DFT results

When CdNiO3 in R-3, rhombohedral is calculated with r²SCAN+U, the theoretical band gap is 1.39 eV.
We ran GGA-PBEsol on In4Sn2Bi in I4/mmm, tetragonal and found that its density is 8.00 g/cm³, its energy above competing phases is 20 meV/atom and its states at Fermi level is 0.47 per eV per atom.
When RbCuHfS3 in Cmcm, orthorhombic is calculated with r²SCAN, the net magnetic moment is 0.00 μB/atom.
We ran r²SCAN on MgCd2Sb2 in P4_2/nmc, tetragonal and found that its formation energy is -0.23 eV/atom.
When Mn2OsGa in F-43m, cubic is calculated with OFR2, the formation energy is -0.10 eV/atom.
We ran r²SCAN on Hf2WC3 in R-3m, rhombohedral and found that its shear modulus is 188 GPa and its Young's modulus is 464 GPa.
When the (103) surface of ZnGa2SiN4 in I-4 is calculated with r²SCAN (remark: may be polar), the surface energy is 2.62 J/m2.
When ordered TlGa1.5Al1.5Te5 in R32, rhombohedral is calculated with HSE, the theoretical least direct gap is 1.52 eV.
We ran r²SCAN on V2O in P4_2/mnm, tetragonal and found that its largest atomic moment is 1.18 μB, its magnetisation is 0.00 T, its size of the spin polarisation at Fermi level is 0.00 % and its lead of parallel spins over the best other order is -50 meV per magnetic atom.
When Tl2GeS4 in P21/c is calculated with r²SCAN+rVV10, the density is 5.42 g/cm³, the energy above competing phases is 29 meV/atom and the cohesive energy is 3.41 eV/atom.
When La2ZnSnO6 in P2_1/c, monoclinic is calculated with r²SCAN, the net magnetic moment is 0.00 μB/atom.
We ran r²SCAN on the (116) Nb19Ge5 surface in Pmmm, orthorhombic and found that its work function is 3.81 eV.
We ran r²SCAN on the (001) NiGa4Al5 surface in P4/mmm, tetragonal (ISPIN = 1) and found that its surface energy is 0.70 J/m2.
When HfTa2N2 in P6_3/mmc, hexagonal is calculated with r²SCAN, the formation energy is -1.29 eV/atom.
We ran Boltzmann equation in r²SCAN on orthorhombic LuGaO3 and found that its share of the lattice thermal conductivity that is tunnelling between modes at 300 K by the Boltzmann equation in r2SCAN is 8.45 %, its ratio of the best direction's lattice thermal conductivity to the worst's at 300 K by the Boltzmann equation in r2SCAN is 1.12, its lattice thermal conductivity in its worst direction at 300 K by the Boltzmann equation in r2SCAN is 5.76 W/(m K), its mean width of the phonons, as a share of their frequency, at 300 K by the Boltzmann equation in r2SCAN is 2.32 % and its mean lattice thermal conductivity in r2SCAN at 300 K is 6.1 W/(m K).
We ran r²SCAN, harmonic on ZrSn3O8 in Pmmm, orthorhombic and found that its lowest optical phonon at Γ (negative if imaginary) by r2SCAN is 77 cm⁻¹, its highest phonon at Γ without the LO shift by r2SCAN is 777 cm⁻¹, its lowest phonon among the waves that double the cell (negative if imaginary) by r2SCAN is 53 cm⁻¹, its most imaginary phonon (negative, or 0 if there is none) by r2SCAN is 0 cm⁻¹, its top of the phonon spectrum by r2SCAN is 784 cm⁻¹ and its mean phonon frequency by r2SCAN is 376 cm⁻¹.